Calculated properties

When NaMnO2 in C2/m (on the lattice of NaNiO2) is calculated with PBE+U, the net magnetization is 1.00 μ_B/atom.
We ran RPBE on Au4In7Bi in Amm2 (+0.8% biaxial strain in the (100) plane) and found that its calculated energy band gap is 0.00 eV.
When CoIrRuW in #47 is calculated with revPBE, the calculated energy band gap is 0.00 eV.
We ran GGA-PBE on NiRu in #166 (+3.6% biaxial strain in the (0001) plane) and found that its mean atomic volume is 13.3 Å³/atom.